Calculated properties

HSE06, as a correction to r2SCAN run on pseudowollastonite-type strontium metasilicate (10-1) finished: ionization energy I from DFT-HSE06 = 8.00 eV, E_vac − EC (HSE06) = 1.58 eV
HSE06, as a correction to r2SCAN+rVV10 run on RbCrV2O7 (100) in #13 finished: ionization energy I from DFT-HSE06 = 4.79 eV, depth of the HSE06 conduction band edge below the vacuum level at the most stable surface = 1.73 eV
HSE06, as a correction to r2SCAN+rVV10 run on Cs2AgScCl6 (111) in #225 (remark: about 0.8 eV less on a face of like energy) finished: ionization energy I from DFT-HSE06 = 7.02 eV, E_vac − EC (HSE06) = 2.13 eV
HSE06, as a correction to r2SCAN+rVV10 run on ordered Mg0.25Zn0.75Te (110) in #215 finished: ionization energy I from DFT-HSE06 = 5.84 eV, depth of the HSE06 conduction band edge below the vacuum level at the most stable surface = 3.47 eV
HSE06, as a correction to r2SCAN+U+rVV10 run on Rb2NiO2 (001) in #139 (remark: about 1.0 eV more on a face of like energy) finished: ionization energy I from DFT-HSE06 = 4.32 eV, depth of the HSE06 conduction band edge below the vacuum level at the most stable surface = 0.22 eV
HSE06, as a correction to r2SCAN+rVV10 run on sodium cobalt(II) phosphate (210) in #62 finished: ionization energy I from DFT-HSE06 = 6.44 eV, E_vac − EC (HSE06) = 1.51 eV
HSE06, as a correction to r2SCAN+rVV10 run on ilmenite cadmium metatitanate (0001), atoms: as cut, against: CdTe finished: ionization energy I from DFT-HSE06 = 4.75 eV, E_vac − EC (HSE06) = 0.11 eV
HSE06, as a correction to r2SCAN run on olivine cadmium orthogermanate (100) finished: ionization energy I from DFT-HSE06 = 6.88 eV, E_vac − EC (HSE06) = 4.07 eV